First-principles data

According to HSE, barium hexaboride (space group Pm-3m, #221) has a theoretical smallest direct gap of 0.393 eV.

At the GGA-PBEsol level, SrGeTeO6(11-20) surface (space group P312, #149) (7.6 Å film) shows a theoretical smallest direct gap of 1.516 eV.

At the HSE12 level, strontium selenite(100) surface (space group P21/m, #11) (8.4 Å film) shows a theoretical smallest direct gap of 5.766 eV.

At the HISS level, the (110) surface of CuAsTe3 (space group Cmc21) (12.4 Å film) shows a theoretical smallest direct gap of 0.958 eV.

According to HSE, a (100) slab of BiMgS2Br (about 13 Å thick (on the ordered crystal's own axes), with La for the outermost Bi) has a theoretical smallest direct gap of 2.252 eV.

According to HSEsol, Ag2ClBr (space group I-42d, #122) has a theoretical smallest direct gap of 2.394 eV.

At the HSEsol level, a (001) slab of MgCaF4 (about 8 Å thick (on the ordered crystal's own axes), with Br for the outermost F) shows a theoretical smallest direct gap of 5.798 eV.

According to HSE, the (100) surface of Sr2Ca2Bi2S (space group I4/mmm) (5.2 Å film) has a theoretical smallest direct gap of 1.515 eV.

According to MVS, a freestanding sheet of SnTiHf2S8 (space group C2/m, #12) (1 layer) has a theoretical smallest direct gap of 1.091 eV.

At the HSE06+D3 level, a freestanding sheet of antimony trisulfide (space group P21/c, #14) (4 layers) shows a theoretical smallest direct gap of 2.675 eV. When bulk Sb2S3 (Pnma) is measured, the smallest direct gap is 1.72 eV (single crystal, optical absorption).

At the r²SCAN+D3(BJ)-ATM level, a (110) slab of magnesium fluoride (about 10 Å thick, with Br for the outermost F) shows a theoretical smallest direct gap of 1.695 eV.

According to HISS+SOC, phosphorus pentabromide(010) surface (space group Pbcm, #57) (8.8 Å film) has a theoretical smallest direct gap of 3.121 eV.

At the MS0 level, LaBiO3 (space group R-3) shows a theoretical smallest direct gap of 3.090 eV.

At the HISS level, Zn3Cd2S2Se3(11-20) surface (space group R3m, #160) (6.0 Å film) shows a theoretical smallest direct gap of 3.169 eV.

At the HISS level, AlGaSc2N4(010) surface (space group C2/m, #12) (7.7 Å film) shows a theoretical smallest direct gap of 2.608 eV.

According to HSE, SnAg2Se3 (space group Cmc21, #36) has a theoretical smallest direct gap of 0.772 eV.

According to HSE, Sc4N2Se3(010) surface (space group C2/m, #12) (3.7 Å film) has a theoretical smallest direct gap of 3.562 eV.

According to HSE, AuLiS2(100) surface (space group C2/m, #12) (16.8 Å film) (remark: doubtful: two programs disagree under PBEsol) has a theoretical smallest direct gap of 1.953 eV.

According to HSEsol, CsClF6 (space group R-3, #148) has a theoretical smallest direct gap of 4.619 eV.

At the HSE level, the (11-20) surface of AlSiCN (space group P3m1) (6.2 Å film) shows a theoretical smallest direct gap of 3.443 eV.

According to GGA-PBEsol, AuCuCs2Br6(100) surface (space group I4/mmm, #139) (7.5 Å film) has a theoretical smallest direct gap of 1.216 eV.

According to LDA, a freestanding sheet of SnZrSe4 (space group Imm2, #44) (1 layer) has a theoretical smallest direct gap of 0.688 eV.

At the r²SCAN level, HgMgTe2(11-20) surface (space group P3m1, #156) (4.6 Å film) shows a theoretical smallest direct gap of 2.500 eV.

At the GGA-PBEsol level, Ca2B2SiO7(100) surface (space group P-421m, #113) (3.5 Å film) shows a theoretical smallest direct gap of 4.276 eV.